Simulation summary

[optB88-vdW//rev-vdW-DF2] the reaction Ru(Me-amd)2(CO)2* → Ru(CH3NC(CH3)NCH2)(Me-amd)(CO)2* + H* on Ru(0001) precovered with 1.9 Me-amd per nm², 1.59 nm² cell, Me-amd: N,N'-dimethylacetamidinate (remark: the same calculation in rev-vdW-DF2 missed its lab check on clean surfaces' barriers; the clean surface was searched harder than the layer): energy of the transition state less that on the clean surface, both relative to the gas = 1.03 eV